Simulation summary

Task: estimate the vdW-DF2 result for La2 Mg2 N2 O1 S1 (space group Pm) (remark: doubtful).
Answer: hole mass (harmonic mean over directions) 1.662 m_e

Q: What does r²SCAN+D3(BJ) give for a sheet of chlorothiodithiazyl chloride (space group P2_1) (1L)?
A: The hole mass (harmonic mean over directions) is 1.706 m_e.

Q: What does WC give for Br4 Cs1 H2 K1 (space group I422) (remark: doubtful)?
A: The hole mass (harmonic mean over directions) is 1.078 m_e.

Task: estimate the r2SCAN result for Cl4 Mg1 Tl2 (space group C2/m).
Answer: hole mass (harmonic mean over directions) 1.024 m_e

Task: estimate the PBEsol result for Mg4 Nb2 O9 (space group P-3c1) (remark: doubtful).
Answer: hole mass (harmonic mean over directions) 2.772 m_e

Task: estimate the PBEsol result for Pb2Cd6Se4Te3S (space group Fmm2) (remark: doubtful).
Answer: hole mass (harmonic mean over directions) 1.045 m_e

Q: What does r2SCAN give for Al1 Ga1 P2 Se4 Te4 (space group P1) (remark: doubtful)?
A: The hole mass (harmonic mean over directions) is 0.532 m_e.

Q: What does BLYP give for Ca1 O8 Sr1 Y4 (space group F-43m)?
A: The hole mass (harmonic mean over directions) is 1.666 m_e.

Q: What does GAM give for Br4 I2 K2 Te1 (space group C2/m)?
A: The hole mass (harmonic mean over directions) is 1.512 m_e.

Q: What does r2SCAN give for Na4 S2 Se6 Sn1 Ti1 Zn2 (space group Cm) (remark: doubtful)?
A: The hole mass (harmonic mean over directions) is 1.041 m_e.

Task: estimate the r²SCAN+D3(BJ) result for Bi1 Sb1 Sc2 Te6 (space group Pm).
Answer: hole mass (harmonic mean over directions) 0.546 m_e

Task: estimate the PBEsol result for Au4 C6 S3 Se3 (space group P1) (remark: doubtful: the gap is so narrow that the bands may be inverted).
Answer: hole mass (harmonic mean over directions) 0.268 m_e

Task: estimate the r2SCAN result for La2 O5 Sr2 (space group Cmce) (remark: doubtful).
Answer: hole mass (harmonic mean over directions) 1.568 m_e

Task: estimate the PBEsol result for Al1 B3 Ga2 N6 (space group P31m).
Answer: hole mass (harmonic mean over directions) 0.784 m_e, shear modulus (Hill average) 140.9 GPa, Young's modulus (Hill average) 355.4 GPa, highest zone-centre vibration of the computed cell 1040 cm⁻¹, energy of mixing from AlBN2 and GaBN2 in the P3m1 structure -1.936 meV/atom and Poisson's ratio (Hill average) 0.261

Q: What does r2SCAN give for Nb3 O14 Sb1 Sr4 (space group Cm) (remark: doubtful)?
A: The hole mass (harmonic mean over directions) is 1.865 m_e.

Task: estimate the r2SCAN result for Pb5STe2Se2 (space group Imm2).
Answer: hole mass (harmonic mean over directions) 0.135 m_e